Simulation summary

When HfSi2N4 in #6 is calculated with optB86b-vdW (remark: doubtful: it includes the strain energy of another functional's geometry), the enthalpy of formation is -1.22 eV/atom. We ran PBEsol on titanium(IV) oxide (TiO2) in #180 and found that its enthalpy of formation is -2.98 eV/atom. Measurements on TiO2 (phase not stated) find a formation enthalpy of -218 kcal/mol (291 K, crystalline). We ran r2SCAN on CdIn2Se3S in #1 and found that its enthalpy of formation is -0.74 eV/atom. We ran PBE on Hf4AgIn in #12 and found that its enthalpy of formation is -0.14 eV/atom.